Simulation summary

| Compound | Symmetry | Case | Theory | Remark | Result |
|---|---|---|---|---|---|
| ErGeS | P4/nmm | - | LDA (VWN) | - | theoretical band gap 0.0 eV |
| Sr2MnSnO6 | I4/m | -1.2% biaxial strain in the (001) plane | HSE06 | without LO-TO splitting | highest zone-center phonon frequency 815 cm-1 |
| CsTlCu2Br2Cl2 | C2 | - | r²SCAN+SOC | - | volume 33 Å³/atom |
| Cu2Au2Ag | C2/c | - | PBEsol | without LO-TO splitting | highest zone-center phonon frequency 212 cm-1 |
| Ta4AlW5 | P4/mmm | - | r2SCAN | - | formation energy 0.0 eV/atom |
| Ca2AuN | R3m | - | PBEsol | - | lowest optical phonon at the zone centre (negative if imaginary) 78.97 cm⁻¹ |
| Zr2CuB2 | Cmmm | on the lattice of Ti2CuB2 | r2SCAN | - | phonon-limited resistivity at 300 K 14 μΩ cm |
| HfLu2Au | P4/mmm | - | r²SCAN+SOC | - | density of states within about 0.2 eV of the Fermi level 0.830 states/eV per atom; mean Fermi velocity 3.372 10⁵ m/s |
| CeZrPd2Sb2 | P-3m1 | - | HSE06 | not the ground state | net magnetic moment 0.2 μB/atom |
| chalcopyrite MgGeP2 | - | +2% biaxial strain in (100), no Poisson relaxation | HSE06 | - | mean distance to the nearest neighbour 2.412 Å; shortest distance from P to its first shell of neighbours 2.355 Å; longest distance from P to its first shell of neighbours 2.579 Å |
| YPdAu4 | F-43m | - | PET-MAD-S 1.6 (machine-learned potential) | - | lowest optical phonon at the zone centre (negative if imaginary) 25.55 cm⁻¹ |
| Zr4TiCu | P4/mmm | - | HSEsol | - | density of states within about 0.2 eV of the Fermi level 0.871 states/eV per atom |
| Y6AlGaN2 | Fm-3m | - | HSE06 | - | longitudinal speed of sound in a polycrystal 6.130 km/s; transverse speed of sound in a polycrystal 3.785 km/s; elastic Debye temperature 447.8 K |
| Ag2Hg2P2Se3S5 | P1 | - | r2SCAN | - | static dielectric constant 13 |
| YZrN2 | R-3m | - | HSE06 | - | theoretical band gap 0.0 eV |
| ZnAlPS | R3m | (10-10) biaxial strain, ε = -1% | HSE06 | - | theoretical band gap 2.9 eV |
| K2PbSb2 | Ibam | - | PET-MAD-S 1.6 (machine-learned potential) | - | volume 43 Å³/atom |
| HfMo2C3 | P-3m1 | - | PBEsol | - | density of states within about 0.2 eV of the Fermi level 0.514 states/eV per atom; shear modulus (Hill average) 149.0 GPa; Young's modulus (Hill average) 387.2 GPa; elastic constant C11 551.9 GPa; elastic constant C12 168.3 GPa; elastic constant C13 242.4 GPa |
| MnGa2Al6 | P-62m | - | LDA | doubtful | density of states within about 0.2 eV of the Fermi level 0.322 states/eV per atom |
| BaZnGa | P63/mmc | at the lattice parameters of SrZnGa | vdW-DF3-opt1 | - | density of states within about 0.2 eV of the Fermi level 0.927 states/eV per atom |
| RuNiCuAl2 | I4mm | +2.4% strain along [110], no Poisson relaxation | LAK | - | density of states within about 0.2 eV of the Fermi level 0.433 states/eV per atom |
| LuScV2O8 | I-4m2 | - | TASK | doubtful | hole mass (harmonic mean over directions) 7.203 m_e |
| Ag2Ga2SSe3 | C2 | - | HSE06 | - | theoretical band gap 1.6 eV |
| MgBiO3 | R-3 | (10-10) biaxial strain, ε = +1% | HSE06 | - | theoretical smallest direct gap 2.263 eV; energy relative to the unstrained cell 2.129 meV/atom; mean in-plane stress, positive in tension 2.542 GPa |
| Ca3MgC4N8 | R-3m | - | PBEsol | - | mean electronic relative permittivity 3.458; mean lattice thermal conductivity at 300 K 8.580 W/(m K); lattice thermal conductivity across the c axis at 300 K 8.178 W/(m K); lattice thermal conductivity along the c axis at 300 K 9.383 W/(m K); mean lattice thermal conductivity at 300 K with a single isotope of each element 8.647 W/(m K); long-wavelength refractive index (mean over directions) 1.860 |
| HfSnO4 | Cmmm | - | HISS | - | theoretical smallest direct gap 5.114 eV |
| GaAuBi2 | R3m | external pressure of 3 GPa | r²SCAN+D4 | - | density of states within about 0.2 eV of the Fermi level 0.444 states/eV per atom; mean Fermi velocity 6.862 10⁵ m/s |
| K2VI3F | Immm | - | PBEsol | - | volume 31 Å³/atom |
| SmSb2O4Br | P4/mmm | - | MACE-MPA-0 (machine-learned potential) | - | volume 17 Å³/atom |
| MnV3P2 | I4mm | - | LDA | doubtful: it includes the strain energy of another functional's geometry | formation energy -0.6 eV/atom |
| 1T-SiTe2 | - | - | r2SCAN | - | density of states within about 0.2 eV of the Fermi level 0.396 states/eV per atom; mean Fermi velocity 5.185 10⁵ m/s |
| HfTi4S4Se6 | P3m1 | uniaxial strain ∥ [1-100]: -1.2% | r²SCAN+D3(BJ) | - | mean transverse strain 0.260 % |